Calculations on a neutral missing P atom (site 2 of 4) in In5Ga3P4As4 (R3m) (48-atom cell, from the pure elements) with BEEF-vdW (remark: doubtful: it includes the strain energy of another functional's geometry) yield a defect formation enthalpy ΔH_f of 2.38 eV.